Calculated properties

At the r2SCAN on r2SCAN+rVV10 geometries level, the adsorbed product of the step O-Sn(OMe)3* + H2O → O-Sn(OH)(OMe)2* + MeOH (earlier: Sn(OMe)4 monomer binds at O-H and loses OMe as MeOH) on a-InGaZnO4 functionalized with OH at 6.9 groups/nm² (0.86 nm⁻² coverage) (remark: one small patch, and a learned potential made the glass; the surface is metastable, as it has a lower form; the product may have lower forms) shows a ΔE_vac relative to the adsorbate-free surface of 0.16 eV.